We ran DFT-PBEsol on In₃Ga₃P₄As₂ [P3m1] and found that its incompressibility is 69 GPa. We ran DFT-PBEsol on MgYAlSi2 [P3m1] and found that its incompressibility is 74 GPa. When HgCd₂ZnTe₄ [I4̄] is calculated with DFT-PBEsol, the incompressibility is 44 GPa. When ordered Sr₂Zn₀.₅Cd₀.₅ [Cmmm] is calculated with DFT-PBEsol, the incompressibility is 20 GPa. We ran PET-OMat-S (machine-learned potential) on SrCaZn [P4/nmm] and found that its incompressibility is 20 GPa. When CsLiSnBr5Cl [P1] is calculated with MACE-MPA-0+D3(BJ) (machine-learned potential), the incompressibility is 10 GPa. We ran SevenNet-0 (machine-learned potential) on Rb₂CdF₂Br₂ [I4/mmm] and found that its incompressibility is 17 GPa. We ran DFT-PBEsol on HfZr₃W₄N₄ [I4mm] and found that its incompressibility is 280 GPa. When NbV₃O₁₀ [Pm] is calculated with HSE06+D3(BJ), the incompressibility is 100 GPa. We ran Stillinger-Weber (force field) on CdHg₂Zn₂Te₅ [I4̄m2] and found that its incompressibility is 46 GPa. We ran Stillinger-Weber (force field) on Cd3Zn4Se7 [R3] and found that its incompressibility is 61 GPa. We ran MACE-MPA-0 (machine-learned potential) on NaLiCd3O4 [Cm] and found that its incompressibility is 58 GPa.